At the HSEsol level, Pd₄In₂SnSb (space group #6) shows a near-Fermi-level density of states (DOS, window half-width ≈ 0.2 eV) of 0.245 states/eV per atom.

According to LDA, USiS (space group P4/nmm) (+2.4% biaxial strain in the (001) plane, other dimensions held) has a near-Fermi-level density of states (DOS, window half-width ≈ 0.2 eV) of 1.756 states/eV per atom, a spin polarisation near the Fermi level of 64.68 %, a maximum local spin moment of 1.383 Bohr magnetons, a strain energy Es of 22.89 meV atom⁻¹ and a mean biaxial stress (tension positive) of 7.939 GPa.

At the PBEsol level, Cs₂RhF₅ (space group #123) (remark: doubtful) shows a near-Fermi-level density of states (DOS, window half-width ≈ 0.2 eV) of 0.873 states/eV per atom and a spin polarisation near the Fermi level of -16.48 %.

At the HSE06 level, ScGe₂ (space group #63) (+3.38% shear, axes [100] and [001]) shows a near-Fermi-level density of states (DOS, window half-width ≈ 0.2 eV) of 0.318 states/eV per atom, a strain energy Es of 5.440 meV atom⁻¹ and a shearing stress of 2.899 GPa.

According to LDA, CrSn₄C₅ (space group #156) has a near-Fermi-level density of states (DOS, window half-width ≈ 0.2 eV) of 0.162 states/eV per atom, a spin polarisation near the Fermi level of 98.87 % and a maximum local spin moment of 1.757 Bohr magnetons.

According to LDA, W₂Cu (space group #194) (in the V₂Cu lattice) has a near-Fermi-level density of states (DOS, window half-width ≈ 0.2 eV) of 0.487 states/eV per atom.

According to LDA, Nb3Zn2 (space group I4/mmm) (on the lattice of Nb3Au2) has a near-Fermi-level density of states (DOS, window half-width ≈ 0.2 eV) of 0.857 states/eV per atom.

According to PBEsol, BaZnBi₂ (space group #139) has a near-Fermi-level density of states (DOS, window half-width ≈ 0.2 eV) of 0.189 states/eV per atom.

At the r2SCAN level, CdY₂Cu₂ (space group #127) shows a near-Fermi-level density of states (DOS, window half-width ≈ 0.2 eV) of 0.844 states/eV per atom.

According to TM, InBi (space group P-6m2) (+2% uniaxial strain along [0001], other dimensions held) (remark: doubtful: it relaxed to a cell whose proportions differ from the given one's by over 8%) has a near-Fermi-level density of states (DOS, window half-width ≈ 0.2 eV) of 0.536 states/eV per atom, a mean Fermi speed of 10.68 10⁵ m/s, a strain energy Es of 2.372 meV atom⁻¹ and an axial stress under uniaxial loading (tensile positive) of 1.297 GPa.

According to vdW-DF2, Zn₂LaAuTe₄ (space group #10) has a near-Fermi-level density of states (DOS, window half-width ≈ 0.2 eV) of 0.164 states/eV per atom.

At the HSE06 level, YPd5Se (space group P4/mmm) (+3% uniaxial strain along [001]) shows a near-Fermi-level density of states (DOS, window half-width ≈ 0.2 eV) of 0.355 states/eV per atom.